DFT results

1. Σ3 (111)[1-10] symmetric tilt grain-boundary diffusion of the substitutional Mn–vacancy pair, vacancy on Al sites, in CsCl-type IrAl: RPBE (remark: not checked against measurements) ΔE_seg (reference: same defect in bulk IrAl, negative = segregation favored) 1.65 eV